According to MACE-MPA-0 (machine-learned potential), the lutetium rhodium germanide Lu₂Rh₃Ge [R3̄m, no. 166] has an energy of formation of -0.95 eV per atom. According to DFT (LDA), InSbO₄ [I4₁/amd, no. 141] has an energy of formation of -1.54 eV per atom. At the DFT-r2SCAN level, the lithium zinc indium selenide LiZn₂InSe₄ [I4̄2m, no. 121] shows an energy of formation of -0.94 eV per atom. According to SevenNet-l3i5 (machine-learned potential), Cs₂KRbAgAuP₂ [P1, no. 1] has an energy of formation of -0.40 eV per atom.